Task: estimate the the RPA on formation and cohesion (on PBEsol's orbitals) result for NaSnAs (P6<sub>3</sub>mc).
Answer: E<sub>coh</sub> (RPA) 2.70 eV atom⁻¹